| Compound | Space group | Method | Mean distance from In to its 4 nearest neighbours [Å] | Mean distance from Al to its 4 nearest neighbours [Å] |
|---|---|---|---|---|
| Al3In2P3Sb2 | Cm | r2SCAN | 2.602 | 2.542 |